Simulation summary

compound  symmetry  method  remark  E_form [eV/atom]
Si1 Ta1 W1  P-62m  LAK  doubtful: it includes the strain energy of another functional's geometry  -0.41
Al1 Bi1 Se1  P2_1/m  TM  doubtful: it includes the strain energy of another functional's geometry  -0.39
Cl6 Cu1 Ni1 Rb2  P-3m1  mBEEF  doubtful: it includes the strain energy of another functional's geometry  -1.43
ordered Ba0.25Sr0.75O  Cmmm  mBEEF  -  -2.92
Mn2 Nb1 W1  Pm-3m  HSE06  doubtful: it includes the strain energy of another functional's geometry  0.72
Fe3 In2 Ti1  P4/mmm  GGA-PBEsol  -  0.02
Au1 B4 Hf1  P6/mmm  r²SCAN  -  -0.07
K2NbRuO6  Fm-3m  r²SCAN  -  -2.09
C4 Mo1 Si2 Zr1  P3m1  PET-OMat-S (machine-learned potential)  -  0.08
Fe3 Sn1  Pm-3m  OFR2  -  0.08
Cl4 H2 Pb2  P2_1/c  PET-OMat-S (machine-learned potential)  doubtful: it includes the strain energy of another functional's geometry  -0.67
Bi1 Mg1 P1 Sn1  I2_12_12_1  PET-OMat-S (machine-learned potential)  -  -0.11
Cu2Ga2Se2TeS  P1  GGA-PBEsol  -  -0.42
As1 Ca1 Cu1  P-6m2  RPA@r2SCAN  doubtful: it includes the strain energy of another functional's geometry  -0.84
Ge6 Pb1 Te8  R-3  rev-vdW-DF2  -  -0.02
CdP2  R3m  optPBE-vdW  -  0.06
ordered In0.75Ga0.25Te0.25Se0.75  R3m  rev-vdW-DF2  -  -0.42
Al2 Cu1 Ni2 Pd1  Amm2  MACE-MPA-0 (machine-learned potential)  -  -0.45
Cd1 Cl6 In1 K1  P312  r²SCAN  -  -1.59
ordered GaP0.4As0.4Sb0.2  C2  MACE-MPA-0 (machine-learned potential)  -  -0.34
C2 Hf1 N5 Nb6  Imm2  HSE06  doubtful: it includes the strain energy of another functional's geometry  -1.05
Co1 Nb6 Pt1  Pm-3  GGA-PBEsol  -  -0.24
Pb3ZrHf2O9  Cm  r²SCAN  -  -2.83
ordered CuGe0.5Sn1.5O3  Cm  MACE-MPA-0 (machine-learned potential)  -  -1.18
Al2 As5 B1 Ga1 In1  Cm  GGA-PBEsol  -  -0.17
Mn1 Nb1 Se3  P2_1/m  r2SCAN+rVV10  doubtful: this method may have relaxed the cell to another structure than the given one  -0.91
Ni5 Pt2 Ru2  C2/m  GGA-PBEsol  -  0.06
S2 Te5 Zn7  R3m  LDA  doubtful: it includes the strain energy of another functional's geometry  -0.33
Co2 In1  P6_3/mmc  GGA-PBEsol  -  0.30
Au1 Ca4 Pd2  R-3m  GGA-PBEsol  -  -0.58
Al9 Cu2  P2_1/c  SevenNet-0 (machine-learned potential)  -  -0.07
Li2 Na2 P2 Sr1  R-3m  LDA  -  -0.73